Computed values

Crystal & Space group & System & Theory & Computed energy band gap [eV] \\
\hline
CuHfSnO$_{5}$ & P2$_{1}$ & - & r²SCAN+rVV10 & 1.00 \\
SrY$_{2}$Te$_{4}$ & Pnma & - & r²SCAN+rVV10 & 1.13 \\
Cs$_{2}$AuBi & P4$_{2}$/m & - & HSE06 & 1.32 \\
MoS & Pm & no spin & r²SCAN+rVV10 & 0.00 \\